## (101) surface of α-cristobalite SiO₂ with 4.9 Q³ silanols/nm², band of the bend of OH bonded to Si (mixed with the Si-O stretch of OH bonded to Si; motion of the slab's own bonds; the lower in wavenumber of 2 such; 3 modes per cell) at the reacting site after the step Zn-O-H* + HfCl4 → Zn-O-HfCl3* + HCl (earlier: ZnMe2 binds at O-H and loses Me as CH4, then H2O replaces the grafted group's Me with OH, releasing CH4), 1.6 nm² cell
r²SCAN+rVV10 results
remark: such values missed their lab check in r2SCAN+rVV10; the product may have lower forms
harmonic wave number of the lowest-energy mode in the band: 867 cm⁻¹
highest harmonic frequency in the band: 917 cm⁻¹
vibrational wavenumber (harmonic, probing field normal to the surface): 915 cm⁻¹
harmonic wavenumber ν̃ probed by an in-plane electric field: 894 cm⁻¹

## Si(110) slab with H atoms on the remaining surface sites, band of the Si-H stretch of SiH bonded to three Si (2 modes per cell) beside the reacting site before the step SiH2Cl2(g) → SiH2Cl* + Cl* (at two bonded surface atoms (bare Si and bare Si)), 1.3 nm² cell
r²SCAN+rVV10 results
harmonic wave number of the lowest-energy mode in the band: 2140 cm⁻¹
highest harmonic frequency in the band: 2155 cm⁻¹

## aminated monoclinic-phase HfO₂(001) surface with 3.8 nm⁻² bridging NH₂ plus 3.8 nm⁻² bridging OH, band of the rock of CH3 bonded to Si (mixed with the antisymmetric Si-C stretch of CH3 bonded to Si; the 2nd highest in wavenumber of 3 such; 2 modes per cell) at the reacting site after the step N-H* + SiMe3(NMe2) → N-SiMe3* + HNMe2, 1.1 nm² cell
r²SCAN+rVV10 results
remark: such values missed their lab check in r2SCAN+rVV10; the product may have lower forms
harmonic wave number of the lowest-energy mode in the band: 751 cm⁻¹
highest harmonic frequency in the band: 759 cm⁻¹

## ruthenium(0001) carrying a quarter monolayer of oxygen in hcp hollows, (2×2), band of the antisymmetric C-H stretch of CH3 bonded to Ru (2 modes per cell) at the reacting site after the step Pt(MeCp)Me3 → Pt(MeCp)Me2* + Me*, 1.0 nm² cell
r²SCAN+rVV10 results
remark: such values missed their lab check in r2SCAN+rVV10; the product may have lower forms
harmonic wave number of the lowest-energy mode in the band: 3084 cm⁻¹
highest harmonic frequency in the band: 3088 cm⁻¹